DFT results

| Compound | Symmetry | Case | Method | Remark | Formation energy [eV] |
|---|---|---|---|---|---|
| tetragonal Rh5Ni2 | I4/mmm | neutral rhodium vacancy (site 3 of 3), 35-atom cell, Ni-rich | SevenNet-l3i5 (machine-learned potential) | - | 1.0 |
| monoclinic TaAs2 | C2/m | neutral tantalum on the arsenic site (5-fold site), 36-atom cell, As-rich | DFT (r2SCAN) | - | 4.8 |
| CsPO3 | Pnma | neutral Cs vacancy, 40-atom cell, from the pure elements | DFT (r2SCAN) | - | 5.9 |
| Cs2Zn3S4 | Ibam | neutral S vacancy, 36-atom cell, from the pure elements | DFT (LDA) | doubtful: it includes the strain energy of another functional's geometry | 3.6 |
| tetragonal Ca2CuGa3Al4 | P-4m2 | neutral calcium vacancy, 30-atom cell, from the pure elements | DFT-PBEsol | - | 2.8 |
| tetragonal Sr2Pd3AuGa4 | P-4m2 | neutral gallium vacancy (site 3 of 3), 30-atom cell, from the pure elements | DFT (r2SCAN) | - | 1.3 |
| CaMgTaN3 | P21/m | neutral N vacancy (next to 3 Ca and 3 Ta), 24-atom cell, from the pure elements | hybrid DFT (HSE06) | doubtful: it includes the strain energy of another functional's geometry | 3.8 |
| orthorhombic Hf4Al3 | Cmmm | neutral carbon interstitial, 28-atom cell, Al-rich | PET-OMAD-S (machine-learned potential) | - | 1.0 |